r2SCAN+rVV10 predicts that Fe2Zn in P-3m1 has an Ep,mid/Ep,max of the three principal plasma energies of 1, a solar absorptance of a flat surface of 38 %, a visible light transmittance of a film 10 nm thick of 26 %, a −Re(ε)/Im(ε) at a wavelength of 633 nm of 0.09, a power reflection coefficient at 633 nm of 53 % and a reflectance difference between polarizations at 633 nm of 2 points. Boltzmann equation in r2SCAN gives Bi2Al4O9 in Pbam a coherence fraction κC/(κP + κC) at 300 K from r2SCAN BTE calculations of 5.66 %, a ratio of maximum to minimum directional lattice thermal conductivity at 300 K from the Boltzmann transport equation with the r2SCAN functional of 1.23, a lowest directional κL at 300 K (r2SCAN, phonon BTE) of 7.72 W/m-K, an average phonon linewidth-to-frequency ratio at 300 K from the Boltzmann transport equation with r2SCAN of 1.19 % and a directionally averaged lattice contribution to the thermal conductivity at 300 K (DFT, r2SCAN) of 8.77 W/m-K. Boltzmann equation in r2SCAN gives Ca2ZrTiGe2O10 in P-1 a coherence fraction κC/(κP + κC) at 300 K from r2SCAN BTE calculations of 18.82 %, a ratio of maximum to minimum directional lattice thermal conductivity at 300 K from the Boltzmann transport equation with the r2SCAN functional of 1.54, a lowest directional κL at 300 K (r2SCAN, phonon BTE) of 2.50 W/m-K, an average phonon linewidth-to-frequency ratio at 300 K from the Boltzmann transport equation with r2SCAN of 3.25 %, a mean κ_lat at T = 300 K obtained by solving the phonon Boltzmann equation with r2SCAN force constants of 3.27 W/m-K and an isotropically averaged lattice contribution to the thermal conductivity for a crystallite size of 20 nm at 300 K (DFT, r2SCAN) of 2.13 W/m-K. r2SCANh predicts that AgIn3Sb2Te2 in P-4m2 has an atomic volume of 34.4 Å³ per atom. r2SCAN gives PaPt2Al in P63/mmc a volumetric mass density of 14.23 g/cc, an energy relative to the most stable decomposition products of -28 meV per atom, an atomization energy per atom of 6.45 eV/atom and a DOS(EF) of 0.67 per eV per atom. r2SCAN gives Na8BeAl4Si7O24Cl2 in P-4 an atomic volume of 15.0 Å³ per atom. r2SCAN predicts that TmY15O24 in C2 (remark: 4f moments left out) has a magnetic moment of 0.00 μB/atom. r2SCAN+rVV10 gives the (105) surface of CsCdIn3 in I4mm a surface energy γ of 0.58 J/m². r2SCAN gives Zr5Si3B in P63/mcm a magnetic moment of 0.00 μB/atom. PBEsol gives TaV3 in Fm-3m a magnetic moment of 0.00 μB/atom. r2SCAN gives La2ZnNiO6 in R-3 a bulk elastic modulus of 175 GPa. G₀W₀@r2SCAN (with r2SCAN's spin-orbit coupling added) gives thallium arsenic selenide in R3m a calculated lowest direct G₀W₀ quasiparticle gap including SOC of 1.26 eV and a calculated offset of the smallest direct gap above the band gap in G0W0 with SOC of 0.00 eV.